DFT results

| crystal | space group | case | theory | remark | result | experiment |
|---|---|---|---|---|---|---|
| Pr3DyO6 | R-3, #148 | - | GW (G0W0 from r²SCAN) | 4f levels left out | calculated band gap Eg 5.79 eV | - |
| La3Cu3In | Cmcm, #63 | - | r2SCAN meta-GGA | - | net spin moment 0.00 μ_B/atom | - |
| MnNi9Ga2 | P4/mmm, #123 | - | r2SCAN meta-GGA | - | largest local moment 3.52 Bohr magnetons; net magnetization 0.64 T; abs((N_↑ − N_↓)/(N_↑ + N_↓)) at EF 29 %; energy of the lowest non-ferromagnetic order relative to the ferromagnetic state 11 meV per magnetic atom | - |
| W2CoB2 | Immm | - | r2SCAN meta-GGA | - | bulk modulus 359 GPa | - |
| antifluorite Mg2Ge | Fm-3m, #225 | - | HSE06 hybrid DFT | - | calculated band gap Eg 0.51 eV | band gap 0.54 eV (antifluorite, 298 K) |
| petedunnite (CaZnSi2O6) | C2/c, #15 | - | HSEsol | - | calculated band gap Eg 6.19 eV | - |
| Cs3PrO3 | C2/m, #12 | (021) surface | r2SCAN meta-GGA | 4f levels left out | valence band maximum below the vacuum level 2.40 eV | - |
| Ag8Zn3Sc4VF28 | P-1, #2 | (1-10) surface | r2SCAN meta-GGA | - | surface energy per unit area 0.44 J/m² | - |
| columbite CaNb2O6 | - | - | derived from HSE06, and from the study of self-trapping (r²SCAN, with the carrier's self-interaction removed), with any spin-orbit correction | - | calculated bandgap with any SOC correction, minus the depth of the electron polaron level 3.98 eV | - |
| I-phase Cu2MoS4 | - | - | r²SCAN+D4 | - | bulk modulus 31 GPa | - |
| BaIrO5 | P-1, #2 | - | r2SCAN meta-GGA | - | theoretical density 7.02 g/cc; energy above the convex hull of competing phases 127 meV/atom; cohesive energy 4.63 eV atom⁻¹ | - |
| beta-TeO2 | Pbca, #61 | (001) surface | r²SCAN+D4 | - | surface energy per unit area 0.21 J/m² | - |
| ordered In0.5Al0.5N | Pna21, #33 | Cu interstitial defect (Cu_i) | a hydrogen-like model (on r²SCAN's band mass) | a hydrogen-like estimate | donor ionisation energy (EC − ED) 0.03 eV | - |
| Th3B2N3 | Cmmm, #65 | - | r2SCAN meta-GGA | - | calculated band gap Eg 0.00 eV | - |
| K2Cu2GeSe4 | Ibam, #72 | - | HSE06 hybrid DFT | - | calculated band gap Eg 1.73 eV | - |
| α-MnMoO4-type CrVO4 | - | - | r²SCAN+U+rVV10 | - | largest local moment 2.32 Bohr magnetons; net magnetization 0.00 T; energy of the lowest non-ferromagnetic order relative to the ferromagnetic state -3 meV per magnetic atom | CrVO4 (Cmcm): ordered moment 2.1 μB (for Cr, 4.2 K) |
| Ca5TiSn4(BO3)10 | P-1 | - | r2SCAN meta-GGA | - | theoretical density 3.99 g/cc; energy above the convex hull of competing phases 3 meV/atom; cohesive energy 6.22 eV atom⁻¹ | - |
| Zn2ScSbO6 | R3 | neutral O vacancy, O-rich | r2SCAN meta-GGA | - | defect formation energy 3.97 eV | - |
| Mg2ZnSeS2 | Cmc21, #36 | (110) surface | r2SCAN meta-GGA | - | valence band maximum below the vacuum level 6.65 eV | - |
| Nb5Ga | Cmmm, #65 | - | r2SCAN meta-GGA | - | theoretical density 8.46 g/cc; energy above the convex hull of competing phases 38 meV/atom; cohesive energy 5.98 eV atom⁻¹; total density of states (TDOS) at EF 0.85 per eV per atom | - |
| δ-Ni2Si | - | Co interstitial defect (Co_i) | r2SCAN meta-GGA | - | effective volume of one added cobalt atom 17.4 Å3; M_tot(host cell + one Co atom) − M_tot(host cell) 0.77 Bohr magnetons | - |
| Cu2HgSiTe3Se | Cm | (010) surface | r2SCAN meta-GGA | on (010), next to Cu | Ea(H2(g) dissociative adsorption, r2SCAN) 0.67 eV; energy of the H2 dissociation transition state with the r2SCAN functional 0.67 eV | - |
| CaIrZn3 | P4/nmm, #129 | - | r2SCAN meta-GGA | - | net spin moment 0.00 μ_B/atom | - |
| PrMg8Zn4 | I4/mmm, #139 | (310) surface | r2SCAN meta-GGA | - | surface energy per unit area 1.00 J/m² | - |
| Ag16Hg8Sn7MoSe32 | Cm, #8 | - | r²SCAN+rVV10 | - | enthalpy of formation -0.25 eV atom⁻¹ | - |
| GaAl2Te3 | C2/m, #12 | - | r²SCAN+rVV10 | - | enthalpy of formation -0.44 eV atom⁻¹ | - |
| BaCu2GeS4 | P3121, #152 | (10-14) surface | the study of adsorption in HSE06+D4 (starting from r²SCAN+rVV10's structures) | - | ΔE_ads of H (HSE06-D4) -1.45 eV | - |
| Ba2SiS4 | Pnma, #62 | (001) surface | band alignment in G0W0 (on r²SCAN's bands) | - | G0W0 ionization potential of the most stable surface 5.85 eV; G0W0 electron affinity 0.97 eV | - |
| AgMg2GaS4 | I-42m | - | G0W0 with spin-orbit coupling | - | calculated band gap Eg 3.70 eV | - |
| ZnSiAsP | Cc, #9 | spin polarisation off | r2SCAN meta-GGA | - | volume 20.1 Å^3/atom | - |
| Ba2CuIrO6 | I4/m | (101) surface | r2SCAN meta-GGA | may be polar | surface energy per unit area 0.84 J/m² | - |
| GaCrO3 | C2/c, #15 | - | r2SCAN meta-GGA | - | shear modulus of elasticity 80 GPa; E-modulus 211 GPa | - |